formula	space group	system	theory	remark	result
Al2BAs3	P3m1	on the lattice of Ga2BAs3	PBE	-	Hill-averaged shear modulus G_H 46.57 GPa; Young's modulus (Voigt–Reuss–Hill average) 116.1 GPa; C11 134.0 GPa; C12 41.26 GPa; C13 39.81 GPa
BaAl4	I4/mmm, No. 139	under 2 GPa pressure	PBEsol	without LO-TO splitting	highest phonon wavenumber at q = 0 (without LO–TO splitting) 358 cm⁻¹